DFT results

YAu2Al4Si (P4/nmm), Pt substituting for Au (5-fold site), 1 in 8 | PBEsol | density of electronic states g(E) within roughly 0.4 eV on either side of the Fermi level: 0.244 states/eV per atom
(112̄0)-oriented trigonal BaCaAu₂As₂ surface (P3̄m1), thickness t = 8.9 Å | MS1 (remark: doubtful: it includes the strain energy of another functional's geometry) | γ_surf: 0.8 J m-2
(0 1 0)-oriented orthorhombic zinc metatitanate surface (Cmc2₁), thickness t = 13.7 Å | HSE06 | electron affinity (EA): 3.0 eV
orthorhombic Zn₈N₄H₃F (C222) | HSE06 | V/N: 11 Å3/atom